| Formula | Space group | System | Theory | Remark | Result |
|---|---|---|---|---|---|
| RbLaS2 | R-3m | (11-20) surface, 6.4 Å film | CHGNet 0.3.0+D3(BJ) (machine-learned potential) | - | surface energy per unit area 0.69 J/m² |
| LiCa₂TcH₆ | Fm3̄m, no. 225 | substitutional iron impurity at the technetium site, 1/4 substitution | DFT (r2SCAN) | doubtful: the run may have ended in a false, metastable or unconverged electronic or spin state | computed maximum gap around the Fermi energy 1.271 eV; computed occupied-unoccupied gap 0.000 eV |
| (110)-oriented Ca₃AgIn₂ surface | P4/mmm, no. 123 | slab thickness = 5.2 Å | DFT (PBEsol) | - | surface energy per unit area 0.66 J/m² |
| antiperovskite Ni₃InN | - | substitutional zinc impurity at the indium site, 1/8 substitution | DFT (r2SCAN) | - | near-Fermi-level density of states (DOS, window half-width ≈ 0.4 eV) 0.442 states/eV per atom |